Simulation summary

compound; symmetry; case; method; remark; result
reaction Ni(dmap)2(g) + 4 SiH2I2(g) → NiSi2(s) + 2 CH3N(CH3)CH2C(CH3)O(g) + 2 SiI4(g) + 5 H2(g); -; dmap: 1-dimethylamino-2-propoxide; ωB97M-V with measured sublimation enthalpies and rev-vdW-DF2's formation energy of the solid; this method missed its lab check; 298 K reaction enthalpy -0.57 eV
freestanding Hf0.5Zr0.5O2 membrane with (100) faces and 6 cation layers, derived from the monoclinic P21/c polymorph; -; Hf/Zr in alternate layers, double-sided adsorption, 2 NH3 per side, cell area 27 Å²; one-shot HSE06 on r2SCAN+rVV10 orbitals and geometries; not checked against measurements; "surface energy (mean of both faces, relative to the crystal and free NH3 at 0 K) 0.60 J/m²; E − E_ref (ref.: bulk monoclinic P21/c with isolated NH3 at 0 K) 171.9 meV per cation; binding energy per adsorbed NH3 relative to the pristine film (negative for favorable binding) -0.955 eV"
the gas-phase dissociative electron attachment e⁻ + SbEtCl2 → SbEtCl⁻ + Cl; -; -; PBE0-D3(BJ)//ωB97X-D3(BJ); not checked against measurements; thermochemical threshold at 0 K 2.11 eV
free-standing Al2O3(100) (θ parent phase, C2/m, thickness of 6 cation layers); -; indexed on a 11.8 × 2.9 × 5.6 Å cell, 2×1 cell, with 2 × (O replaced by 2 F) on each face per 33 Å² cell; r2SCAN+rVV10; "the same calculation in HSE06 missed its lab check; the k-mesh can miss a band edge"; ionization energy from the bulk VBM averaged over both surfaces 8.90 eV
adlayer of acac on Si-terminated IrSi(011) (axes b < a < c); -; 1.57 nm² cell, acac: acetylacetonate; rev-vdW-DF2; -; "eΦ at an adsorbate coverage of 0.6 per nm² 4.73 eV; average net Bader charge on each adsorbate at 0.6 nm^-2 -1.60 e; eΦ at an adsorbate coverage of 1.3 per nm² 4.55 eV; average net Bader charge on each adsorbate at 1.3 nm^-2 -1.62 e; eΦ at an adsorbate coverage of 1.9 per nm² 3.75 eV; average net Bader charge on each adsorbate at 1.9 nm^-2 -1.24 e"
the gas-phase silylation Rh(C2H4)2(acac) + SiH4 → Rh(C2H4)2(SiH3) + Hacac; -; Hacac: acetylacetone (enol), acac: acetylacetonate; ωB97X-D3(BJ); -; "r(Rh–O) of the reacting bond in the first reactant 2.05 Å; Mayer bond index for the Rh-O bond that reacts in the first reactant 0.72; net charge on the Rh atom in reactant 1 by Hirshfeld partitioning 0.36 e; length of the hydrogen–silicon bond that reacts in the second reactant 1.48 Å; MBO of the reacting H–Si bond in reactant 2 0.96"
gaseous SnOCl⁺; -; rearranged, cation of: chlorooxotin; ωB97M-V//ωB97X-D3(BJ); -; spin degeneracy of the electronic ground state 1
adsorbed CH3N(CH3)CH2C(CH3)O on Ni–Si-terminated NiSi(010) (lattice constants ordered b < a < c); -; -; RPBE//rev-vdW-DF2; the same calculation in rev-vdW-DF2 missed its lab check on binding energies; "Gibbs free energy change on adsorption (harmonic) at 200 °C and 10 Pa 0.50 eV; Gibbs free energy change on adsorption (harmonic) at 300 °C and 10 Pa 0.84 eV; Gibbs free energy change on adsorption (harmonic) at 400 °C and 10 Pa 1.17 eV"
gas-phase dissociative electron attachment e⁻ + Hdmamp → CH3C(CH2)(CH3)OH + NMe2⁻; -; parent molecule: 1-dimethylamino-2-methyl-2-propanol; r2SCAN-D4//ωB97X-D3(BJ); not checked against measurements; thermochemical threshold at 0 K 2.55 eV
Mo(110), with half a layer of O in threefold hollows (2×1); -; "surface Mo atom (bonded to O and 10 Mo, and to O and C of the adsorbate; 1.2 Å below the adsorbate-free surface's top heavy atom; one of 2 alike) beside intact adsorbed CoCp(CO)2, coverage 0.89 per nm²"; r2SCAN+rVV10; -; "bond length d(Mo-O) 2.07 Å; minimum bond distance r_min(Mo–Mo) 2.63 Å; maximum bond distance r_max(Mo–Mo) 3.32 Å; r(Mo_surf–O_ads) 2.15 Å; r(Mo_surf–C_ads) 2.27 Å"
scission of chemisorbed CH2C(CH)CH into adsorbed CH2C(C)CH and adsorbed H on CsCl-type RuSi(110) with Ru/Si termination; -; -; rev-vdW-DF2; not checked against measurements; ΔE_r (each adsorbed species calculated separately) 0.33 eV
Al(N(CH3)2)2 on Al-terminated RuAl(100); -; -; rev-vdW-DF2; -; "minimum Al-Al bond length between adsorbate and surface 2.46 Å; smallest bond length between Al of the adsorbate and Ru of the surface 2.58 Å; smallest bond length between N of the adsorbate and Al of the surface 2.11 Å; Al–N bond length in the adsorbate 1.95 Å; longest C–N bond in the adsorbed species 1.48 Å"
AlN; -; native nitrogen interstitial (N_i), charge -2, spin 1/2, about Cs symmetry, nucleus: Al with 5 N at 1.92 to 2.06 Å, 1.97 Å from the atom with the most spin; HSE06; "this charge is never the stable one; the sign means little, as η is near 1"; "²⁷Al nuclear quadrupole coupling constant (NQCC) 0.79 MHz; asymmetry parameter η 0.92"
periodic bulk crystal of LaCl3; P63/m; etch reaction LaCl3(s) + 2 iPrOH(g) → LaCl(OiPr)2(g) + 2 HCl(g); ωB97M-V//r2SCAN+rVV10; only r2SCAN+rVV10 has a lab check's verdict; overall reaction energy, normalised to the number of atoms removed 4.79 eV
aqueous conversion of [Pb(C3H4N2)(OH)(H2O)2]⁺ (seesaw, singlet, ligand bound by 1 ring N, protonated at ring N) to [Pb(C3H3N2)(H2O)3]⁺ (seesaw, singlet, ligand bound by 1 ring N); -; "balanced by liquid water; ligand, in any protonation state: imidazole"; PBE0-D3(BJ)/SMD//B3LYP-D4 with no outer waters; not checked against measurements; ΔG°(25 °C) 19.3 kJ/mol
(0001) surface of wurtzite CoO bearing 5.7 bridging OH groups per square nanometre, representing cobalt native oxide; -; reaction O-H* + MoO2Cl2 → O-MoO2Cl* + HCl, slab cell with a surface area of 1.40 nm²; optB88-vdW//r2SCAN+rVV10; "not checked against measurements; this method nearly closes the oxide's gap"; ΔE_rxn (separated reactants → separated products, surface annealed) -1.44 eV
amorphous mixed oxide of indium, gallium and zinc in the atomic proportions 5:1:6; -; "O atom (bonded to 4 In; 3.17 Å from the defect) at an O vacancy holding one H (charge +1; as H on metal; the missing O was bonded to 4 In; nearest metals In at 1.9 Å, In at 2.3 Å, In at 2.3 Å, In at 2.4 Å and In at 3.8 Å)"; LAK on r2SCAN geometries; "such values missed their lab check; a learned potential made the glass; the sign means little, as η is near 1"; nuclear quadrupole coupling constant C_Q of ¹⁷O -1.39 MHz
TaSi2; P6222; Si on Ta's site paired with one Ta vacancy; r2SCAN; "not checked against measurements; a lower path may exist"; "migration volume in the basal plane 11.5 Å^3; effective attempt frequency from the Vineyard formula, within the basal plane 21 THz; modulus of the saddle-point imaginary phonon frequency for migration perpendicular to the c axis 2.5 THz"
a-InGaZnO4; -; "O atom (bonded to 1 Ga and 2 Zn; 2.00 Å from the defect) at interstitial H (charge +1; as a hydroxyl; nearest metals Ga at 2.5 Å, Ga at 2.6 Å, In at 2.6 Å, Ga at 2.9 Å and Zn at 3.1 Å)"; r2SCAN; "such values missed their lab check; a learned potential made the glass"; "nuclear quadrupole coupling constant C_Q of ¹⁷O 4.25 MHz; electric field gradient asymmetry parameter 0.45"
Si–Si bond-breaking reaction of F⁻ with Si(GeH3)2(OH)-SiH3, a cluster model for SiGe, in water; -; 3 extra explicit H2O, [etchant] = 1 M, associative pathway; ωB97M-V/SMD//B3LYP-D4; "this method missed its lab check; the change with temperature is unreliable"; "largest free energy barrier at 80 °C measured from the reactants or any preceding minimum 77.4 kJ/mol; log₁₀(k_TST/s⁻¹) per bond (80 °C, [etchant] = 1 M) 1.4"
α-cristobalite SiO2(101) surface with a single-silanol density of 4.9 nm⁻²; -; "reaction O-AlCl2* + H2O → O-AlCl(OH)* + HCl (co-reactant's ligand exchange; following O-H* + AlCl3 → O-AlCl2* + HCl; the grafted Al is bonded to one O and one OH of the surface), lateral cell area of 1.63 nm²"; transition-state theory on ωB97M-V//r2SCAN+rVV10; "r2SCAN+rVV10 missed its lab check on barriers; a higher saddle may lie on the way; the products lie above the transition state"; common logarithm of the rate constant in s⁻¹ for the adsorbed reactant to cross the barrier at 400 °C 4.3
freestanding ZrO2 membrane with (-111) faces and 6 cation layers, derived from the monoclinic P21/c polymorph; -; clean film with 2 La on the Zr sublattice and 1 O vacancy per cell (A = 44 Å²), La in the second-outermost cation layer; r2SCAN+rVV10; "not checked against measurements; the k-mesh can miss a band edge"; "ionization energy of the surface near the dopants 6.12 eV; E_vac − E_VBM at the far surface 6.85 eV; electron affinity of the surface near the dopants 2.63 eV; electron affinity of the far surface 3.36 eV; computed bandgap energy (counting any surface states) 3.49 eV"
TiN; -; B_i diffusion, path: the lowest for long-range travel; PBEsol; not checked against measurements; E_mig 1.25 eV
beta-Si3N4; -; silicon-on-nitrogen antisite defect (Si_N), q = +1, point group C3; PBEsol at r2SCAN's lattice; -; silicon–nitrogen bond distance in the defect center 1.933 Å